According to r²SCAN, the (211) surface of Pr2NdSi2 (space group P4/mbm) has an electron work function of 3.09 eV.

According to r2SCAN+rVV10, Al2Si2O7 (space group C2/c) has a CB to CB+1 separation ΔE at the CBM k-point of 2.60 eV, a minimum splitting between the top two valence bands near the VBM of 0.00 eV, an effective hole mass mh* along the direction of smallest mass of 2.64 m₀, an effective hole mass mh* along the direction of largest mass of 7.76 m₀, an energy separation between the VBM and the opposite-spin valence band edge of 0.00 eV and a splitting between the top two valence bands at the VBM of 0.23 eV.